Computed values

Q: What does DFT (PBEsol) give for WP(10-10) surface (P63mc, No. 186) (7.8 Å film)?
A: The E_vac − EF is 4.75 eV.

Q: What does DFT (PBE) give for the neutral Ge vacancy (V_Ge) (site 3 of 5) in ordered Si0.5Ge2.5N4 (Pm, No. 6) (28-atom cell, from the pure elements) (remark: doubtful: it includes the strain energy of another functional's geometry)?
A: The formation energy is 8.12 eV.

Task: estimate the DFT (r2SCAN) result for CaCdBi4O12 (Pm, No. 6).
Answer: direction-averaged hole mass mh (harmonic mean) 2.221 m₀ and frequency of the highest optical mode at Γ in the computed cell 649.8 cm^-1

Task: estimate the DFT (PBEsol) result for a sheet of TiSSe (remark: doubtful).
Answer: E_vac − EF 5.51 eV